According to LDA, TlInTeS4 (space group I-4) (remark: doubtful: it includes the strain energy of another functional's geometry) has a ΔE_f of -0.27 eV per atom.
At the r2SCAN level, V2GeC (space group P63/mmc) shows a ΔE_f of -0.57 eV per atom.